formula	case	theory	remark	minimum O(molecule)–Hf(surface) distance [Å]	sum of the Bader net atomic charges over the adsorbed molecule [e]
bare noncrystalline HfO2	tricarbonyl(2,3-dimethylbutadiene)ruthenium adsorbed, slab cell with a surface area of 1.19 nm²	r²SCAN+rVV10	one patch of a glass that a learned potential made	2.32	0.01